First-principles data

VNi₁₂Cu₃ [P4/mmm, no. 123] by r2SCAN => field gradient Vzz (V) -0.22 ×10²¹ V/m², field gradient's asymmetry (V) 0.00, quadrupole coupling size (V) 0.276 MHz, highest NQR line (V) 0.059 MHz
CePtZn [Pnma, no. 62] by r2SCAN => field gradient Vzz (Zn) -2.54 ×10²¹ V/m², field gradient's asymmetry (Zn) 1, quadrupole coupling size (Zn) 7.48 MHz, highest NQR line (Zn) 1.98 MHz
LaYMgZn [P4mm, no. 99] by r2SCAN => field gradient Vzz (La) -7.04 ×10²¹ V/m², field gradient's asymmetry (La) 0.00, quadrupole coupling size (La) 35.1 MHz, highest NQR line (La) 7.51 MHz, field gradient Vzz (Y) 2.74 ×10²¹ V/m², field gradient's asymmetry (Y) 0.00
ZnInGaSe₂S₂ [P1, no. 1] by r2SCAN => field gradient Vzz (Zn) -0.73 ×10²¹ V/m², field gradient's asymmetry (Zn) 0.77, quadrupole coupling size (Zn) 2.16 MHz, highest NQR line (Zn) 0.593 MHz, field gradient Vzz (In) 1.34 ×10²¹ V/m², field gradient's asymmetry (In) 0.16
C₁₂H₁₂F₅NO₄Ti [P1̄, no. 2] by r2SCAN+rVV10 => field gradient Vzz (N) -7.90 ×10²¹ V/m², field gradient's asymmetry (N) 0.00, quadrupole coupling size (N) 3.90 MHz, highest NQR line (N) 2.93 MHz, field gradient Vzz (Ti) -4.84 ×10²¹ V/m², field gradient's asymmetry (Ti) 0.64
AlCr₄S₈ [F4̄3m, no. 216] by r2SCAN => field gradient Vzz (Al) 0.00 ×10²¹ V/m², field gradient Vzz (Cr) -0.31 ×10²¹ V/m², field gradient's asymmetry (Cr) 0.00, quadrupole coupling size (Cr) 1.14 MHz, highest NQR line (Cr) 0.569 MHz
VSb(SeO3)4 [P21/c] by r2SCAN => field gradient Vzz (V) 7.67 ×10²¹ V/m², field gradient's asymmetry (V) 0.34, quadrupole coupling size (V) 9.65 MHz, highest NQR line (V) 2.04 MHz, field gradient Vzz (Sb) -5.07 ×10²¹ V/m², field gradient's asymmetry (Sb) 0.30
CeRhAl₄Si₂ [P4/mmm, no. 123] by r2SCAN => field gradient Vzz (Rh) 1.93 ×10²¹ V/m², field gradient's asymmetry (Rh) 0.54, field gradient Vzz (Al) 3.09 ×10²¹ V/m², field gradient's asymmetry (Al) 0.73, quadrupole coupling size (Al) 10.9 MHz, highest NQR line (Al) 3.03 MHz
Y₂Rh₃Ga₅ [Ibam, no. 72] by r2SCAN => field gradient Vzz (Y) 5.61 ×10²¹ V/m², field gradient's asymmetry (Y) 0.16
barite-type CaSO4 [Pnma] by r2SCAN => field gradient Vzz (Ca) -2.94 ×10²¹ V/m², field gradient's asymmetry (Ca) 0.52, quadrupole coupling size (Ca) 2.90 MHz, highest NQR line (Ca) 0.604 MHz, field gradient Vzz (S) -0.39 ×10²¹ V/m², field gradient's asymmetry (S) 0.24
spinel Tm₂CdS₄ by r2SCAN => field gradient Vzz (Cd) 0.00 ×10²¹ V/m², field gradient Vzz (S) 5.60 ×10²¹ V/m², field gradient's asymmetry (S) 0.00, quadrupole coupling size (S) 9.40 MHz, highest NQR line (S) 4.70 MHz
P-AuBr by r2SCAN+rVV10 => field gradient Vzz (Br) -39.9 ×10²¹ V/m², field gradient's asymmetry (Br) 0.68, quadrupole coupling size (Br) 298 MHz, highest NQR line (Br) 160 MHz
LaRhCu [Imma, no. 74] by r2SCAN => field gradient Vzz (La) 4.57 ×10²¹ V/m², field gradient's asymmetry (La) 0.46, quadrupole coupling size (La) 22.8 MHz, highest NQR line (La) 4.77 MHz, field gradient Vzz (Rh) -12.5 ×10²¹ V/m², field gradient's asymmetry (Rh) 0.90
TlCr(SO4)2 [P-3] by r2SCAN+U => field gradient Vzz (Tl) 6.30 ×10²¹ V/m², field gradient's asymmetry (Tl) 0.00, field gradient Vzz (Cr) -0.81 ×10²¹ V/m², field gradient's asymmetry (Cr) 0.00, quadrupole coupling size (Cr) 2.95 MHz, highest NQR line (Cr) 1.48 MHz
K₃AgSn₃Se₈ [P4/nbm, no. 125] by r2SCAN+rVV10 => field gradient Vzz (Ag) -0.87 ×10²¹ V/m², field gradient's asymmetry (Ag) 0.00
Cu₂TiS₃ [P2₁/m, no. 11] by r2SCAN+rVV10 => field gradient Vzz (Ti) -1.55 ×10²¹ V/m², field gradient's asymmetry (Ti) 0.93, quadrupole coupling size (Ti) 9.24 MHz, highest NQR line (Ti) 1.80 MHz
Fr8AmO6 [R-3] by r2SCAN+rVV10 => field gradient Vzz (O) 2.60 ×10²¹ V/m², field gradient's asymmetry (O) 0.27, quadrupole coupling size (O) 1.61 MHz, highest NQR line (O) 0.476 MHz
TlCu₆O₈Br [Fm3̄m, no. 225] by r2SCAN => field gradient Vzz (Tl) 3.05 ×10²¹ V/m², field gradient's asymmetry (Tl) 0.14, field gradient Vzz (Cu) -6.90 ×10²¹ V/m², field gradient's asymmetry (Cu) 0.20, quadrupole coupling size (Cu) 36.7 MHz, highest NQR line (Cu) 18.5 MHz
Na₃Y₃PdO₈ [R3̄m, no. 166] by r2SCAN => field gradient Vzz (Na) -0.78 ×10²¹ V/m², field gradient's asymmetry (Na) 0.22, quadrupole coupling size (Na) 1.95 MHz, highest NQR line (Na) 0.983 MHz, field gradient Vzz (Y) 12.9 ×10²¹ V/m², field gradient's asymmetry (Y) 0.10
Tl₂PbZrS₄ [C2/c, no. 15] by r2SCAN+rVV10 => field gradient Vzz (Tl) -6.58 ×10²¹ V/m², field gradient's asymmetry (Tl) 0.95, field gradient Vzz (Pb) 3.91 ×10²¹ V/m², field gradient's asymmetry (Pb) 0.29, field gradient Vzz (Zr) 0.65 ×10²¹ V/m², field gradient's asymmetry (Zr) 0.06
FrBiCl₁₄ [P1, no. 1] by r2SCAN+rVV10 => field gradient Vzz (Fr) 7.78 ×10²¹ V/m², field gradient's asymmetry (Fr) 0.31, field gradient Vzz (Bi) -26.4 ×10²¹ V/m², field gradient's asymmetry (Bi) 0.77, quadrupole coupling size (Bi) 270 MHz, highest NQR line (Bi) 42.7 MHz
Dy₃Sc₂S₇ [C2/m, no. 12] by r2SCAN => field gradient Vzz (Sc) -0.49 ×10²¹ V/m², field gradient's asymmetry (Sc) 0.02, quadrupole coupling size (Sc) 2.63 MHz, highest NQR line (Sc) 0.563 MHz
BaPdPtAl [R3m, no. 160] by r2SCAN => field gradient Vzz (Ba) -16.6 ×10²¹ V/m², field gradient's asymmetry (Ba) 0.00, quadrupole coupling size (Ba) 94.5 MHz, highest NQR line (Ba) 47.3 MHz, field gradient Vzz (Pd) 6.98 ×10²¹ V/m², field gradient's asymmetry (Pd) 0.00
C₁₇H₁₃ClCuN₂O₆ [P1̄, no. 2] by r2SCAN+rVV10 => field gradient Vzz (Cu) -7.55 ×10²¹ V/m², field gradient's asymmetry (Cu) 0.26, quadrupole coupling size (Cu) 40.2 MHz, highest NQR line (Cu) 20.3 MHz, field gradient Vzz (Cl) 0.61 ×10²¹ V/m², field gradient's asymmetry (Cl) 0.89
MnAl₂I₆Cl₂ [C2/m, no. 12] by r2SCAN+U+rVV10 => field gradient Vzz (Mn) 2.43 ×10²¹ V/m², field gradient's asymmetry (Mn) 0.09, quadrupole coupling size (Mn) 19.4 MHz, highest NQR line (Mn) 5.81 MHz, field gradient Vzz (Al) -1.01 ×10²¹ V/m², field gradient's asymmetry (Al) 0.65
CoZnSn [P2₁/m, no. 11] by r2SCAN => field gradient Vzz (Co) 3.30 ×10²¹ V/m², field gradient's asymmetry (Co) 0.99, quadrupole coupling size (Co) 33.5 MHz, highest NQR line (Co) 6.41 MHz, field gradient Vzz (Zn) 5.93 ×10²¹ V/m², field gradient's asymmetry (Zn) 0.90
La₅Al₂ [Ibam, no. 72] by r2SCAN => field gradient Vzz (Al) 0.38 ×10²¹ V/m², field gradient's asymmetry (Al) 0.19, quadrupole coupling size (Al) 1.35 MHz, highest NQR line (Al) 0.401 MHz
C₈H₁₉N₃O₂SSn₂ [P1̄, no. 2] by r2SCAN+rVV10 => field gradient Vzz (S) 22.1 ×10²¹ V/m², field gradient's asymmetry (S) 0.46, quadrupole coupling size (S) 37.1 MHz, highest NQR line (S) 19.2 MHz
ThPa2O6 [P-3m1] by r2SCAN => field gradient Vzz (Th) 5.16 ×10²¹ V/m², field gradient's asymmetry (Th) 0.00, quadrupole coupling size (Th) 388 MHz, highest NQR line (Th) 116 MHz
Y₂Cu₆Ga [P3̄m1, no. 164] by r2SCAN => field gradient Vzz (Y) -1.36 ×10²¹ V/m², field gradient's asymmetry (Y) 0.00, field gradient Vzz (Cu) 1.98 ×10²¹ V/m², field gradient's asymmetry (Cu) 0.38, quadrupole coupling size (Cu) 10.5 MHz, highest NQR line (Cu) 5.40 MHz
Li₂VF₅·H₂O [P1̄, no. 2] by r2SCAN+U => field gradient Vzz (V) -8.61 ×10²¹ V/m², field gradient's asymmetry (V) 0.16, quadrupole coupling size (V) 10.8 MHz, highest NQR line (V) 2.31 MHz, field gradient Vzz (O) -12.3 ×10²¹ V/m², field gradient's asymmetry (O) 0.78
Sc5Pd4Ge6 [Immm] by r2SCAN => field gradient Vzz (Pd) 5.08 ×10²¹ V/m², field gradient's asymmetry (Pd) 0.32, quadrupole coupling size (Pd) 81.1 MHz, highest NQR line (Pd) 23.9 MHz